First-principles data

When nitrogen incorporated in place of oxygen in an amorphous oxide of In, Ga and Zn in the atomic ratio 2:2:1 (at an O site originally bonded to Ga at 1.85 Å, Ga at 1.86 Å, In at 2.25 Å) is calculated with DFT-r2SCAN (remark: a learned potential made the glass; not checked against measurements, and a related check on crystals missed; a single hole may be bound too weakly; one site in one model; includes a lasting rearrangement of the glass), the acceptor level (0/−) below Ec is 0.27 eV.